crystal	symmetry	system	theory	remark	result	lab value
Cl₄Rb₃Tl	No. 139	-1.5% biaxial strain in the (100) plane	PBEsol	-	mean high-frequency relative permittivity 2.931; zero-frequency electronic refractive index (directional average) 1.712	-
Ni5Pb	Cmmm	on the lattice of Ni5Ge	r2SCAN	without LO-TO splitting	top zone-centre optical mode 328 1/cm	-
Fr₂Na₆SeTe₃	No. 42	-	PBEsol	-	electron effective mass 0.21 m₀	-
Al₄As₂InP₃	No. 119	-	r2SCAN+SOC	-	electron effective mass 0.39 m₀	-
BiFe₂LaO₆	No. 155	-	HSE06	-	formation energy per atom -1.99 eV per atom	-
AsGaIn₃P₃	No. 25	-	PBEsol	-	calculated direct band gap 0.383 eV	-
Al₂Se₄Sr	No. 66	-	PBEsol	without LO-TO splitting	top zone-centre optical mode 426 1/cm	-
CdHf₂Mg₂O₈Zn	No. 44	-	TASK	-	calculated Eg 4.72 eV	-
Fe₄Hf₅Ni₂Ti	No. 139	-	r2SCAN	-	density ρ 11.82 g cm⁻³; average distance from each atom to its closest neighbor 2.677 Å; a 4.345 Å; lattice constant c 19.07 Å; average nearest-neighbor distance around Hf (CN = 8) 2.701 Å; average nearest-neighbor distance around Ti (CN = 8) 2.649 Å	-
AgGa₂V	No. 123	-	HSE06	without LO-TO splitting	top zone-centre optical mode 288 1/cm	-
N₂NbTi	No. 26	on the lattice of NbMoN2	LDA	-	calculated Eg 0.00 eV	-
tetragonal FLaSe	-	-	r2SCAN	-	formation energy per atom -3.34 eV per atom	-
MgSe₄TeZn₄	No. 44	-	PBEsol	-	directionally averaged hole effective mass (harmonic mean) 0.610 m₀; modulus of rigidity (Hill average) 22.85 GPa; polycrystalline Young's modulus (Hill) 60.53 GPa; Poisson's ratio (Voigt–Reuss–Hill average) 0.325; longitudinal wave speed cL in a polycrystal 4.195 km/s	-
As₃I₄PTe₄	No. 156	+0.8% uniaxial strain along [1-100]	r2SCAN+D3(BJ)	-	V/N 31.5 Å³/atom	-
Ga₂Na₂OSe₃	No. 5	+1% uniaxial strain along [010], other dimensions held	PBEsol	-	calculated direct band gap 1.876 eV	-
TeO3	R-3c	+1.5% uniaxial strain along [0001]	r2SCAN	-	lowest q = 0 optical phonon frequency ν_opt (minus sign if imaginary) 225.0 1/cm; isotropic average of the lattice thermal conductivity tensor at 300 K 59.22 W m⁻¹ K⁻¹; lattice thermal conductivity perpendicular to the c axis at 300 K 49.78 W m⁻¹ K⁻¹; lattice thermal conductivity in the c direction at 300 K 78.09 W m⁻¹ K⁻¹; direction-averaged lattice contribution to the thermal conductivity at 300 K with every element isotopically pure 61.50 W m⁻¹ K⁻¹	-
BeCd₄SeTe₄	No. 160	-	PET-OMAD-S+D3(BJ) (machine-learned potential)	-	elastic stiffness constant C44 13.09 GPa; Poisson's ratio (Voigt–Reuss–Hill average) 0.360; longitudinal wave speed cL in a polycrystal 3.418 km/s; transverse elastic wave velocity in the polycrystal 1.599 km/s; θD^el 173.7 K	-
Na3TaSeS3	Cm	-	HISS	-	electron effective mass 0.99 m₀	-
CoH₆Y	No. 166	-	HSE06	-	calculated Eg 2.43 eV	-
HfS₂SnTe₂	No. 156	-	mBEEF	doubtful: it includes the strain energy of another functional's geometry	formation energy per atom -0.71 eV per atom	-
As₂In₃	No. 166	-	r2SCAN+D3(BJ)+SOC	-	formation energy per atom -0.18 eV per atom	-
AgInS₂	No. 12	-	HSE06	-	calculated Eg 1.95 eV	AgInS2 (phase not stated): band gap 1.9 eV
CuPt₃	No. 194	-	r2SCAN+rVV10	-	electronic density of states near the Fermi level (within about 0.2 eV) 0.880 states/eV per atom	-
BeTe	P42/mnm	at 4 GPa	PBEsol	-	V/N 21.8 Å³/atom	-